formula, symmetry, case, method, remark, ionization potential (IP) [eV]
Pb₂CdSSe₂, "I4mm, #107", "(100)-oriented surface, 8.4 Å film", HSE06 hybrid DFT, -, 5.21
CsNaPH, "P3m1, #156", "(11-20)-oriented surface, 15.2 Å film", rMS-RPBEl, -, 2.69
In₃SbS₆, "P2₁/m, #11", "(010)-oriented surface, 5.8 Å film", DFT (PBEsol), -, 5.61
hafnium platinum sulfide (Hf₄PtS₁₀), "C2/m, #12", "sheet, 2 layers", HSE06+D3(BJ), -, 6.84
potassium titanium fluoride (K₂TiF₅), "Immm, #71", "(100)-oriented surface, 9.9 Å film", DFT (PBEsol), -, 1.76
rhodium tantalum oxide (RhTaO₄), "P2/c, #13", "(001)-oriented surface, 5.1 Å film", r2SCAN meta-GGA, -, 5.91
K₂SCl₄Br₂, "I4/m, #87", "(101)-oriented surface, 11.3 Å film", HSEsol, -, 6.74
Ga₂Ge₂O₇, "P2₁/c, #14", "(010)-oriented surface, 4.9 Å film", r2SCAN+D3(BJ)-ATM, -, 8.00
cubic Mg₂Ge, -, "(110)-oriented surface, 9.0 Å film", DFT (PBEsol), -, 3.84
gallium aluminum selenide (GaAlSe₃), -, "Ge_Ga in a sheet, 1 in 6", r2SCAN meta-GGA, doubtful, 5.34
CuGePS, "R3m, #160", "(11-20)-oriented surface, 3.7 Å film", r2SCAN meta-GGA, -, 5.52
ordered Cs₀.₄Li₀.₆I, "C2/m, #12", "(010)-oriented surface, 9.3 Å film", DFT-LDA, -, 5.60